First-principles data

1. amorphous Ga2O3 (a-Ga2O3), Ga atom (with a share of the trapped electrons; neighbours O at 1.88, 1.94 and 1.95 Å; nearest metal Ga at 2.41 Å; 3.75 Å from the defect) at interstitial H (charge -1; as a hydroxyl; nearest metals Ga at 2.2 Å, Ga at 2.7 Å, Ga at 3.0 Å, Ga at 3.2 Å and Ga at 3.3 Å): LAK ΔSCF on r2SCAN geometries (remark: not checked against measurements; a learned potential made the glass; metals trap two of the electrons, and in HSE06 such forms are almost never as stable as charge +1; includes a lasting rearrangement of the glass; without the cell's charged background, about 0.2 eV higher per unit of positive charge) Ga 2p XPS binding energy shift vs. the mean over Ga atoms in the defect-free film -0.80 eV